First-principles data

Crystal	Symmetry	Case	Theory	Remark	Result
ordered Sr0.25Ca0.75Ag	P3m1	-	PET-OMat-S (machine-learned potential)	-	elastic constant C44 10.38 GPa; Poisson's ratio (Hill average) 0.316; longitudinal speed of sound in a polycrystal 2.909 km/s; transverse speed of sound in a polycrystal 1.509 km/s; elastic Debye temperature 157.5 K
InAl3BN5	Cm	-	MACE-MPA-0 (machine-learned potential)	-	formation energy -0.91 eV per atom
Sr4Mg4SnSb3	Pm	-	r²SCAN	-	volume 29.9 Å³ per atom
Ge2Si9C5	R3m	-	EV93	-	density of states within about 0.4 eV of the Fermi level 0.161 states/eV per atom
W4Ni	I4/m	-3% biaxial strain in the (001) plane	r²SCAN	-	density of states within about 0.2 eV of the Fermi level 0.722 states/eV per atom; energy relative to the unstrained cell 27.41 meV/atom; mean in-plane stress, positive in tension -9.044 GPa
aluminum	P6/mmm	-	PBEsol	doubtful	mean Fermi velocity 13.83 10⁵ m/s
Co2Au2GaSb	P-6m2	-	SevenNet-l3i5 (machine-learned potential)	-	lowest optical phonon at the zone centre (negative if imaginary) -77.21 cm⁻¹
C10H6Cl2N2S2	P-1	at 3 GPa	DD-RSH-CAM	-	calculated band gap 4.17 eV
SrZrTeO6	P312	-	PBEsol	-	bulk modulus 92 GPa
BaPb5O6	C2/m	-	MACE-MPA-0 (machine-learned potential)	-	lowest optical phonon at the zone centre (negative if imaginary) -182.8 cm⁻¹
TiW2TaC4	P2/m	-	PBEsol	-	formation energy -0.40 eV per atom
HfZrB	P2/m	-	PBEsol	-	density of states within about 0.4 eV of the Fermi level 0.617 states/eV per atom
aluminum monosulfide	P6_3/mmc	-	LDA	-	electron effective mass 0.51 electron masses
CsHgNO3Cl2	P63/mmc	+0.5% biaxial strain in the (10-10) plane	PBEsol	-	volume 21.8 Å³ per atom
LaPt2Ge2	P4/nmm	-	WC	-	density of states within about 0.2 eV of the Fermi level 0.544 states/eV per atom
sodium hexafluorotantalate	Fm-3m	+3% biaxial strain in the (111) plane, other dimensions held	HSE06	-	calculated smallest direct gap 8.578 eV; energy relative to the unstrained cell 3.165 meV/atom; mean in-plane stress, positive in tension 1.243 GPa
TiW2TaCo8	P3m1	-	MACE-MPA-0 (machine-learned potential)	without LO-TO splitting	highest zone-center phonon 336 cm⁻¹
Pt2Ge	P63/mmc	-	r²SCAN	-	density of states within about 0.2 eV of the Fermi level 0.440 states/eV per atom
PbHgZnTe3	I4mm	-	PET-MAD-S 1.6 (machine-learned potential)	-	formation energy -0.22 eV per atom
D019 Fe3Ga	-	spins 120° order	HSE06	-	calculated band gap 0.00 eV
In7GaSe4S4	P3m1	-	rev-vdW-DF2	-	volume 27.7 Å³ per atom
FeRhIr4	Amm2	-	r²SCAN	-	reflectance at 589 nm 71.60 %; refractive index at 589 nm 3.287; extinction coefficient at 589 nm 5.284; refractive index at 193 nm 0.911; extinction coefficient at 193 nm 2.263
In2Al4As5P	P3m1	-	WC	doubtful: it includes the strain energy of another functional's geometry	formation energy -0.35 eV per atom
Al4N3P	R3m	-	PBEsol	-	density of states within about 0.2 eV of the Fermi level 0.132 states/eV per atom; shear modulus (Hill average) 68.18 GPa; Young's modulus (Hill average) 177.0 GPa; elastic constant C11 247.8 GPa; elastic constant C12 71.77 GPa; elastic constant C13 87.64 GPa